Simulation summary

Crystal; Space group; Case; Theory; Remark; Result
amorphous SiO2 with 4.1 OH/nm²; -; reaction O-H* + Mo(C6H6)2 → O-Mo(C6H6)(C6H6·H)*, surface cell area 1.45 nm²; rev-vdW-DF2//r²SCAN+rVV10; "not checked against measurements; a structure isn't fully relaxed; one patch of a glass that a learned potential made; the slab has a lower form"; adsorbed-product state energy with respect to the isolated reactants (with annealing of the surface) -0.96 eV
conversion of adsorbed CH3C(O)2CHC(CH2)O and adsorbed oxygen into adsorbed CH3C(O)2CC(CH2)O and adsorbed OH on Rh(211); -; -; rev-vdW-DF2; not checked against measurements; reaction energy at infinite separation of the adsorbed species -0.10 eV
amorphous HfO2 with 6.7 OH/nm²; -; "reaction O-H* + Ru(EtCp)2 → O-Ru(EtCp)* + EtCpH (Ru(EtCp)2 = bis(ethylcyclopentadienyl)ruthenium) at a full inhibitor layer of ethanol (bound by EtOH + OH* → C2H5O* + H2O; 5.9 per nm²), less one molecule per cell,, surface cell area 1.19 nm²"; HSE06-D3(BJ)//r²SCAN+rVV10; "not checked against measurements; an unconfirmed saddle; one patch of a glass that a learned potential made"; "ΔE_TS (vs. separated reactants) 1.98 eV; transition-state energy relative to the adsorbed state 2.96 eV; TS energy on the inhibited surface relative to that on the uninhibited surface, each at its best site 1.25 eV"
amorphous In-Ga-Zn oxide (In:Ga:Zn = 2:1:1); -; "O atom (of a hydroxyl; neighbours Zn at 2.02 Å (which has 4 O), Zn at 2.09 Å (5 O), In at 2.17 Å (6 O); H at 0.996 Å; 1.0 Å from the defect) at interstitial H (charge +1; as a hydroxyl; nearest metals Zn at 2.4 Å, In at 2.6 Å, Zn at 2.6 Å, Ga at 2.7 Å and In at 2.8 Å)"; HSE06 on r²SCAN geometries; "such values missed their lab check; a learned potential made the glass; includes a lasting rearrangement of the glass"; "¹⁷O quadrupole coupling constant (C_Q) -3.72 MHz; quadrupole asymmetry parameter η 0.43"
wurtzite gallium nitride; P63mc; V_Ga defect, lowest-energy structure taken separately for each charge; DD-r²SCAN; not checked against measurements; "lowest principal value of the elastic dipole tensor for q = -1, E_F = E_VBM (positive = expansive) 2.5 eV; intermediate principal double-force moment of the defect (elastic dipole, positive = expansive), charge -1, Fermi level at the top of the valence band 2.6 eV; maximum eigenvalue of the elastic dipole tensor P_ij for q = -1 and E_F = E_VBM (positive = expansive) 7.2 eV"
RuF3(ads) on RuAl(100) with Al termination; -; -; optB88-vdW//rev-vdW-DF2; "the same calculation in rev-vdW-DF2 missed its lab check on binding energies; some starts fell apart, so it may be short-lived"; "harmonic Gibbs free energy of adsorption at 10 Pa and 200 °C -5.15 eV; harmonic Gibbs free energy of adsorption at 10 Pa and 300 °C -4.84 eV; harmonic Gibbs free energy of adsorption at 10 Pa and 400 °C -4.54 eV"
gas-phase reaction Al(EtCp) → Al + EtCp; -; -; a collision-limit estimate on PBE0-D3(BJ) with Lindemann falloff; not checked against measurements; log10(k_max / s⁻¹) at 300 °C in 100 Pa N2, with k_max an upper bound on the rate constant -17.1
N + Sr system (two neutral atoms in free space); -; lowest-energy electronic solution found, head-on encounter, energy as E_CM; scalar-relativistic PBE0; not checked against measurements; "turning-point distance for a collision energy of 1000 eV 0.4111 Å; turning-point distance for a collision energy of 3000 eV 0.2633 Å"
amorphous In-Zn mixed oxide with a molar In-to-Zn ratio of 1:1; -; O atom (bonded to 1 In and 2 Zn at 1.90 to 2.11 Å), quenched, defect-free, sample ID 3; r²SCAN with semicore states; "such values missed their lab check; a learned potential made the glass"; ¹⁷O quadrupole coupling constant (C_Q) 2.20 MHz
amorphous Ga-Zn oxide (Ga:Zn = 5:1); -; "Ga atom (with a share of the trapped electrons; neighbours O at 1.89, 1.98 and 2.05 Å; nearest metal Ga at 2.48 Å; 1.66 Å from the defect) at an O vacancy holding one H (charge -1; as H on metal; the missing O was bonded to 3 Ga; nearest metals Ga at 1.5 Å, Ga at 1.7 Å, Ga at 2.1 Å, Ga at 3.2 Å and Ga at 3.4 Å)"; DFT-r2SCAN; "a learned potential made the glass; metals trap two of the electrons, and in HSE06 such forms are almost never as stable as charge +1"; change in s-orbital occupation in the atomic sphere relative to the same atom in the defect-free structure 0.16
reaction SiHCl2* → SiHCl* + Cl* on Ru/Si-terminated CsCl-type RuSi(110); -; -; rev-vdW-DF2; -; "silicon-chlorine distance in the activated complex (bond being broken) 2.83 Å; magnitude of the TS imaginary frequency with the slab atoms held fixed 35 1/cm; Bader charge on the adsorbate in the transition state (net) -0.15 e; ZPE correction to the forward barrier -0.03 eV"
Te-doped Ge (Fd-3m, 3.12 at.% substitutional Te, 1.4×10²¹ cm⁻³); -; neutral dopants on a regular lattice, r2SCAN cell of the dopant-free crystal, SOC off, L valley used for the CBM; DFT-r2SCAN; not checked against measurements; root-mean-square matrix element for electron scattering by dopants, multiplied by the cell volume, at wavevector transfer 1.11 Å⁻¹ and 0.03 eV from the band edge 70 eV Å³
thallium copper telluride (TlCu2Te2); I4/mmm; r2SCAN lattice parameters and atomic positions; DFT-HSE06; -; v_F (Fermi-surface average) 7.19 ×10⁵ m/s
an O vacancy holding one H in amorphous InGaZnO4 of low density (4.75 g/cm³); -; charge 0, with H bonded to In at 1.88 Å, In at 1.97 Å, and 2.73 Å from the nearest O; DFT-r2SCAN; a learned potential made the glass; net Bader charge of H -0.44 e
Y5Ge3C; P63/mcm; r2SCAN lattice parameters and atomic positions; HSE06 + Boltzmann transport with a constant mean free path; not checked against measurements; "transverse ordinary magnetoresistance Δρ/ρ_0 (three-axis mean, B × mean free path = 100 T·nm) 2.9 %; transverse ordinary magnetoresistance Δρ/ρ_0 (three-axis mean, B × mean free path = 1000 T·nm) 75 %; ordinary (orbital) longitudinal magnetoresistance averaged over three axes at a field–mean-free-path product of 100 T nm 1.6 %; ordinary (orbital) longitudinal magnetoresistance averaged over three axes at a field–mean-free-path product of 1000 T nm 28 %"
the reaction Mo(PhEt)2* → Mo(cyclo[C(CHCH3)CHCHCHCHCH])(PhEt)* + H* on Mo(110) precovered with 9.1 NH per nm²; -; 1.75 nm² cell, PhEt: ethylbenzene; r²SCAN+rVV10//rev-vdW-DF2; "the same calculation in rev-vdW-DF2 missed its lab check on clean surfaces' barriers; the layer rearranges into a higher form than its reference, and a lower one may exist; any barrier to entering the layer is left out"; transition-state energy referenced to the vapor-phase reactant -0.73 eV
amorphous WO3 surface bearing 4.1 OH groups per square nanometer, a model of the native oxide on W metal; -; dimethylbis(methylcyclopentadienyl)hafnium adsorbed, surface cell area 1.46 nm²; r²SCAN+rVV10; "not checked against measurements; one patch of a glass that a learned potential made"; adsorption energy for molecular (undissociated) adsorption, negative if favourable -1.00 eV
the C11b MoSi2(110) / 7.1 C atoms per nm² / C11b MoSi2(110) junction; -; listed from the bottom up, close-packed rows parallel; LAK + Landauer transport; "the same calculation in r2SCAN missed its lab check on sharp joins of pure metals; an idealized interface; sensitive to the cell, as the crystal has few channels; a lower structure may exist"; "resistance-area product 9.13 fΩ m²; mean electron reflectivity 49.6 %; G/A (Landauer) 0.05432 ×10¹⁵ S/m²"
amorphous In-Ga-Zn-O (In:Ga:Zn = 10:1:1); -; "Ga atom (with a share of the trapped electrons; neighbours O at 1.84, 1.88 and 1.91 Å; nearest metal In at 2.86 Å; 1.61 Å from the defect) at an O vacancy holding one H (charge -1; as H on metal; the missing O was bonded to 3 In; nearest metals Ga at 1.6 Å, In at 2.1 Å, In at 2.1 Å, In at 2.2 Å and In at 3.9 Å)"; LAK ΔSCF on r²SCAN geometries; "not checked against measurements; a learned potential made the glass; it may ionize in a larger cell; metals trap two of the electrons, and in HSE06 such forms are almost never as stable as charge +1; without the cell's charged background, about 0.2 eV higher per unit of positive charge"; ΔE_B(Ga 2p) with respect to the pristine-film Ga average -0.40 eV
GeBr2 + Cl⁻ channel of DEA to gaseous GeClBr2; -; -; r²SCAN-D4//ωB97X-D3(BJ); not checked against measurements; thermodynamic threshold (T = 0 K) -1.36 eV
silicon; Fd-3m; interstitial copper at a coherent (111) twin boundary, defect charge +1, most favorable bulk site taken as zero; r²SCAN (VASP); not checked against measurements; "site energy at 0.0 Å from the fault center with 6 Si neighbors (lower of 2 distinct values) 0.031 eV; site energy ΔE for 6-fold Si coordination, 0.0 Å from the central plane of the planar defect (upper of 2 distinct values) 0.036 eV; site energy ΔE for 6-fold Si coordination, 0.1 Å from the central plane of the planar defect 0.227 eV; site energy ΔE for 6-fold Si coordination, 1.4 Å from the central plane of the planar defect 0.010 eV; site energy ΔE for 4-fold Si coordination, 2.8 Å from the central plane of the planar defect -0.026 eV; site energy ΔE for 6-fold Si coordination, 3.1 Å from the central plane of the planar defect 0.048 eV"
B-niobium pentoxide; C2/c; Ti_Nb defect, under the most favourable growth conditions for the dopant, Δμ_Ti = -7.8 eV and Δμ_Nb = -7.36 eV relative to the elemental phases; r²SCAN with HSE06 band edges; not checked against measurements; "formation energy at the VBM for charge state +3 -1.43 eV; formation energy at the VBM for charge state +2 -0.39 eV; formation energy at the VBM for charge state +1 0.82 eV; formation energy at the VBM for charge state 0 2.04 eV; formation energy at the VBM for charge state -1 2.95 eV; defect formation energy with E_F halfway between the VBM and CBM 0.92 eV"
W + Hg system (two neutral atoms in free space); -; most stable electronic state found within the spin-unrestricted approach; scalar-relativistic r²SCAN; -; "⟨S^2⟩ at 1.6 Å separation 6.16; ⟨S^2⟩ at 1.8 Å separation 6.30; ⟨S^2⟩ at 2 Å separation 12.02; ⟨S^2⟩ at 2.2 Å separation 12.02; ⟨S^2⟩ at 2.4 Å separation 12.02; ⟨S^2⟩ at 2.6 Å separation 12.02"
complex formed between Al(CH3)2Cl and SiH3 prior to the gas-phase abstraction yielding Al(CH3)2 and SiH3Cl; -; in the doublet electronic state; ωB97M-V//ωB97X-D3(BJ); not checked against measurements; ΔH_298 with respect to the isolated reactants -23.2 kJ mol⁻¹
intermetallic Li2PdIn; F-43m; r2SCAN lattice parameters and atomic positions; r²SCAN + Boltzmann transport with a constant mean free path; "this method missed its lab check; the mean Hall coefficient's sign depends on the scattering that is assumed; the bands' parts of the mean Hall coefficient nearly cancel, so unequal scattering could change even its sign"; low-field ordinary Hall constant at 295 K (positive if hole-like) -0.059 ×10⁻¹⁰ m³/C
formation of Ti(OH)3(OC(O)(CH3)) and Ti(OH)3(NH2) from Ti(OH)3(NHTi(OH)3) and CH3COOH in water; -; pure water as a continuum only, non-dissociated solutes at 1 mol/L; PBE0-D3(BJ)/SMD//B3LYP-D4; checked against only a few measurements; ΔG_rxn at 25 °C -62.6 kJ mol⁻¹
gas-phase silylation Cu(acac)2 + Si2H6 → Cu(SiH3)(acac) + SiH3OC(CH3)(CHC(CH3)(O)); -; acac: acetylacetonate; transition-state theory with Eckart tunneling on PBE0-D3(BJ)//ωB97X-D3(BJ); not checked against measurements; "decadic logarithm of the reaction rate constant in cm³ per molecule per second at 100 °C in the high-pressure limit -31.0; decadic logarithm of the reaction rate constant in cm³ per molecule per second at 200 °C in the high-pressure limit -27.5; decadic logarithm of the reaction rate constant in cm³ per molecule per second at 300 °C in the high-pressure limit -25.2; decadic logarithm of the reaction rate constant in cm³ per molecule per second at 400 °C in the high-pressure limit -23.5"
Na + Ar system (two neutral atoms in free space); -; lowest-energy electronic solution found; scalar-relativistic r²SCAN; -; "HOMO level at 2.6 Å separation -2.79 eV; HOMO level at 2.8 Å separation -2.84 eV; HOMO level at 3 Å separation -2.90 eV; HOMO level at 3.25 Å separation -2.96 eV"
adsorbed CH3CH2CH on Ru(0001); -; -; optB88-vdW//rev-vdW-DF2; the same calculation in rev-vdW-DF2 missed its lab check; formation energy w.r.t. CH4(g) + H2(g) 1.50 eV
gas-phase dissociative ionization e⁻ + AcOMe → CH3OC(O)CH2 + H⁺ + 2 e⁻; -; parent molecule: methyl acetate; PBE0-D3(BJ)//ωB97X-D3(BJ); -; thermodynamic threshold (T = 0 K) 17.67 eV
Hf0.5Zr0.5O2 in space group Pca2₁ (No. 29); -; (101) film, in-plane biaxial strain 0%, a single quasi-random Hf16Zr16O64 configuration; DFT (LDA); not checked against measurements; "a-axis lattice constant 5.197 Å; unit-cell dimension along the b axis 4.997 Å; c-axis length 5.013 Å"
gaseous NbI2⁻; -; anion of: niobium diiodide; ωB97M-V//ωB97X-D3(BJ); -; ground state multiplicity M 5